Calculated properties

1. Sc3NiCu2 [P4/mmm], same cell size and shape as Sc3NiZn2: PBEsol electrical resistivity at 300 K 25 uOhm cm
2. V5Si [Cmmm], P = 4.5 GPa: HISS computed E_gap 0.0 eV
3. CaMg3H4N4 [P2]: r²SCANh computed E_gap 3.4 eV
4. ordered In0.5Al0.25Ga0.25S [I-42m]: HSE06 softest optical mode frequency at q = 0 (negative if unstable) 45.30 1/cm
5. MgGeO2 [P6_3mc]: r²SCAN+rVV10 (remark: doubtful) softest optical mode frequency at q = 0 (negative if unstable) 23.94 1/cm
6. Ti3ZnB4 [Pmmm]: PBEsol softest optical mode frequency at q = 0 (negative if unstable) 181.2 1/cm, electron-phonon coupling strength λ 0.140, electronic mean free path ℓ at room temperature 17.82 nm
7. Zn [Fm-3m]: r2SCAN density 7.603 g/cm3, average nearest-neighbour interatomic distance 2.723 Å, cell length a 3.851 Å, mean Zn–neighbor distance (12 nearest neighbors) 2.723 Å [expt.: Zn (P63/mmc): density = 7.133 g/cm³ (at STP)]
8. B2 YAu [Pm-3m]: PET-OMAD-S (machine-learned potential) isotropic shear modulus μ (Hill approximation) 34.43 GPa, Hill-averaged Young's modulus 91.50 GPa, elastic constant C11 129.0 GPa, elastic constant C12 69.13 GPa, elastic constant C44 37.79 GPa, ω_max(Γ) of the simulation cell 158.9 1/cm
9. RbB3S5 [P1]: MACE-MPA-0 (machine-learned potential) formation enthalpy -0.6 eV per atom
10. Cu3Au-type MnNi3, uniaxially strained by -2% along [110]: PET-OMat-S (machine-learned potential) softest optical mode frequency at q = 0 (negative if unstable) 210.0 1/cm
11. Rb2NaZnF6 [Fm-3m]: PBEsol softest optical mode frequency at q = 0 (negative if unstable) 80.82 1/cm
12. thortveitite-type Sc2Ge2O7: HSE06 mean atomic volume 12 Å³/atom
13. TaWV2S8 [Pmm2], biaxial ε∥ = +0.8%, (010) plane: LDA total magnetic moment per atom 0.0 μ_B/atom
14. V3Mo2Rh [P4/mmm]: PBEsol elastic constant C33 419.9 GPa, elastic constant C44 42.12 GPa, Drude ħω_p (rms average over x, y and z) 4.002 eV, intraband plasma frequency ωp (E ∥ ab) 4.214 eV, unscreened plasma frequency along c 3.538 eV, (ρλ)_avg over directions 11.57 10⁻¹⁶ Ω m²
15. Ti3WAl4 [C2/m]: HSE06 density of states N(E) averaged over approximately EF ± 0.2 eV 0.513 states/eV per atom
16. MgCd2ZnO4 [Cm]: r2SCAN formation enthalpy -1.7 eV per atom